DFT results

Calculations on Si replacing In, plus added H, near the interface of an amorphous HfO₂ layer on amorphous In₃GaZn₂O₈ (depth in a-In₃GaZn₂O₈ = 3.3 Å, relative to interface 1) with HSE06 hybrid DFT (remark: one site in one model; shallow levels aren't counted) yield a stable charge state across the a-In₃GaZn₂O₈ band gap of 2 e.
With HSE06 hybrid DFT, we obtain for an O vacancy with added F near the interface of amorphous Al2O3 on amorphous In3GaZn2O8 (0.4 Å into the amorphous Al2O3 from interface 1) (remark: one site in one model; shallow levels aren't counted) a stable charge state across the a-In₃GaZn₂O₈ band gap of 1 e.